| compound | space group | theory | result |
|---|---|---|---|
| AgRuF7 | P21/c | r2SCAN+rVV10 | second-order elastic constant C11 48.8 GPa; second-order elastic constant C12 15.7 GPa; second-order elastic constant C13 22.8 GPa; second-order elastic constant C22 37.8 GPa; second-order elastic constant C23 11.9 GPa; second-order elastic constant C33 46.2 GPa |
| In2 Y1 Zn1 | No. 123 | r²SCAN | second-order elastic constant C11 120 GPa; second-order elastic constant C12 38.5 GPa; second-order elastic constant C13 40.7 GPa; second-order elastic constant C33 123 GPa; second-order elastic constant C44 50.5 GPa; second-order elastic constant C66 49.1 GPa |
| Al2 N3 Y1 | No. 36 | r²SCAN | second-order elastic constant C11 285 GPa; second-order elastic constant C12 142 GPa; second-order elastic constant C13 106 GPa; second-order elastic constant C22 272 GPa; second-order elastic constant C23 118 GPa; second-order elastic constant C33 297 GPa |
| Th2Zn17-type Sm2Fe17N3 | - | r²SCAN | second-order elastic constant C11 257 GPa; second-order elastic constant C12 92.7 GPa; second-order elastic constant C13 93.4 GPa; second-order elastic constant C33 319 GPa; second-order elastic constant C44 85.1 GPa; second-order elastic constant C14 -0.3 GPa |
| C8H4ClN2OTl | No. 14 | r2SCAN+rVV10 | second-order elastic constant C46 1.6 GPa |
| Cu1 Pd3 Y3 | No. 44 | r²SCAN | second-order elastic constant C11 113 GPa; second-order elastic constant C12 78.7 GPa; second-order elastic constant C13 60.9 GPa; second-order elastic constant C22 133 GPa; second-order elastic constant C23 87.9 GPa; second-order elastic constant C33 134 GPa |
| N1 Pt1 Ta3 | No. 63 | r²SCAN | second-order elastic constant C11 352 GPa; second-order elastic constant C12 226 GPa; second-order elastic constant C13 248 GPa; second-order elastic constant C22 389 GPa; second-order elastic constant C23 193 GPa; second-order elastic constant C33 433 GPa |
| F4 Mg1 Mn1 | No. 14 | r2SCAN+U | second-order elastic constant C46 -20.8 GPa |
| Nb1 Ni6 Sc1 | No. 25 | r²SCAN | second-order elastic constant C11 341 GPa; second-order elastic constant C12 126 GPa; second-order elastic constant C13 147 GPa; second-order elastic constant C22 301 GPa; second-order elastic constant C23 132 GPa; second-order elastic constant C33 268 GPa |
| ZrTi3Ru2 | P4/mmm | r²SCAN | second-order elastic constant C11 334 GPa; second-order elastic constant C12 84.7 GPa; second-order elastic constant C13 96.3 GPa; second-order elastic constant C33 231 GPa; second-order elastic constant C44 77.5 GPa; second-order elastic constant C66 65.8 GPa |
| Cu1 Ir1 Sr1 Zn1 | No. 160 | r²SCAN | second-order elastic constant C11 172 GPa; second-order elastic constant C12 80.8 GPa; second-order elastic constant C13 20.4 GPa; second-order elastic constant C33 108 GPa; second-order elastic constant C44 12.9 GPa; second-order elastic constant C14 1.4 GPa |
| fergusonite-type EuNbO4 | - | r²SCAN | second-order elastic constant C46 0.3 GPa |
| Ca5 P4 | No. 64 | r²SCAN | second-order elastic constant C11 114 GPa; second-order elastic constant C12 23.9 GPa; second-order elastic constant C13 25.3 GPa; second-order elastic constant C22 116 GPa; second-order elastic constant C23 29.3 GPa; second-order elastic constant C33 112 GPa |
| Hf4Zn2In5 | P2/m | r²SCAN | second-order elastic constant C46 6.0 GPa |
| KAsClF3 | P-1 | r²SCAN | second-order elastic constant C44 8.7 GPa; second-order elastic constant C55 8.1 GPa; second-order elastic constant C66 9.9 GPa; second-order elastic constant C14 0.0 GPa; second-order elastic constant C15 -5.1 GPa; second-order elastic constant C16 -1.2 GPa |
| Cu1 La1 O8 W2 | No. 2 | r²SCAN | second-order elastic constant C44 37.8 GPa; second-order elastic constant C55 36.3 GPa; second-order elastic constant C66 33.6 GPa; second-order elastic constant C14 11.5 GPa; second-order elastic constant C15 16.4 GPa; second-order elastic constant C16 15.7 GPa |
| Al2 In1 Ir3 | No. 123 | r²SCAN | second-order elastic constant C11 401 GPa; second-order elastic constant C12 121 GPa; second-order elastic constant C13 170 GPa; second-order elastic constant C33 316 GPa; second-order elastic constant C44 101 GPa; second-order elastic constant C66 106 GPa |
| Cu1 O6 Y3 | No. 2 | r²SCAN | second-order elastic constant C45 8.2 GPa; second-order elastic constant C46 -4.3 GPa; second-order elastic constant C56 -9.5 GPa |
| Li1 Nb1 O3 | No. 15 | r²SCAN | second-order elastic constant C11 179 GPa; second-order elastic constant C12 116 GPa; second-order elastic constant C13 21.9 GPa; second-order elastic constant C22 165 GPa; second-order elastic constant C23 12.1 GPa; second-order elastic constant C33 122 GPa |
| Y3Ga9Al2 | Immm | r²SCAN | second-order elastic constant C11 131 GPa; second-order elastic constant C12 61.1 GPa; second-order elastic constant C13 61.7 GPa; second-order elastic constant C22 119 GPa; second-order elastic constant C23 54.7 GPa; second-order elastic constant C33 110 GPa |
| B4 Mo3 Ti3 | No. 38 | r²SCAN | second-order elastic constant C11 487 GPa; second-order elastic constant C12 134 GPa; second-order elastic constant C13 133 GPa; second-order elastic constant C22 487 GPa; second-order elastic constant C23 143 GPa; second-order elastic constant C33 488 GPa |
| Ba1 Sc4 Zn5 | No. 123 | r²SCAN | second-order elastic constant C11 91.1 GPa; second-order elastic constant C12 46.2 GPa; second-order elastic constant C13 49.8 GPa; second-order elastic constant C33 104 GPa; second-order elastic constant C44 47.7 GPa; second-order elastic constant C66 63.4 GPa |
| CaNi3Al2 | P6/mmm | r²SCAN | second-order elastic constant C11 193 GPa; second-order elastic constant C12 56.1 GPa; second-order elastic constant C13 77.9 GPa; second-order elastic constant C33 243 GPa; second-order elastic constant C44 75.9 GPa |
| As2 O1 Se1 Sr5 | No. 36 | r2SCAN+rVV10 | second-order elastic constant C44 16.4 GPa; second-order elastic constant C55 34.9 GPa; second-order elastic constant C66 30.3 GPa |